melt-quenched amorphous InGaZnO₄ (quench rate 270 K/ps), Ga atom (bonded to 4 O; 3.14 Å from the defect) at interstitial H (charge -1; as H on metal; nearest metals Ga at 1.7 Å, In at 2.0 Å, In at 2.7 Å, Ga at 3.1 Å and Ga at 3.1 Å)
functional: DFT-r2SCAN
remark: such values missed their lab check; a learned potential made the glass; usually not the lowest form at this charge
⁷¹Ga QCC (C_Q): 15.7 MHz
asymmetry parameter of the nuclear quadrupole interaction: 0.26